Simulation summary

crystal	symmetry	system	method	remark	result
Rh	Fm-3m	in uniaxial strain normal to (110), lateral lattice held	DFT (r2SCAN)	run without spin, though a magnetic state lies lower at the highest stress; past the first instability in r2SCAN	in-plane normal stress along [001] at maximum stress (tension positive) 35.4 GPa; normal stress along the in-plane direction transverse to [001] at the highest stress (tensile positive, compressive negative) 26.3 GPa; minimum Rh–Rh distance at maximum stress among atoms that are neighbors in the unstrained crystal 2.69 Å; longest Rh–Rh bond length at peak stress (bonds as defined in the unstrained crystal) 3.90 Å
BAs	F-43m	in biaxial tension in (100), equal strains in the plane, free along its normal	DFT (r2SCAN)	-	in-plane normal stress along [010] at maximum stress (tension positive) 30.1 GPa; normal stress along the in-plane direction transverse to [010] at the highest stress (tensile positive, compressive negative) 30.1 GPa; minimum B–As distance at maximum stress among atoms that are neighbors in the unstrained crystal 2.32 Å; length of the longest original B–As bond at the stress maximum 2.32 Å